Task: estimate the ωB97M-V//r2SCAN+rVV10 result for the etch step (*O)3Si(OH) + HF(g) + NH3(g) → (*O)3SiF + H2O(g) + NH3(g) (HF replacing OH, with NH3 as the proton's relay) on α-cristobalite SiO2(101) with a single-silanol density of 4.9 × 10^14 cm⁻² (surface area of 1.63 nm² per cell) (remark: not checked against measurements; a proton is already shared or passed in the adsorbed state; other bonds change too).
Answer: co-adsorption energy of both molecules before reaction (negative if bound) -1.58 eV